First-principles data

PET-OMAD-S (machine-learned potential) predicts that a neutral Sn-on-In antisite defect (site 1 of 4) in orthorhombic Au5Ag3In6Sn2 (No. 25) (32-atom cell, from the pure elements) has a defect formation enthalpy ΔH_f of -0.04 eV. MS-B86bl predicts that a neutral Pt-on-Hf antisite defect in tetragonal Hf2PtSi2 (No. 127) (40-atom cell, from the pure elements) (remark: doubtful: it includes the strain energy of another functional's geometry) has a defect formation enthalpy ΔH_f of 1.71 eV.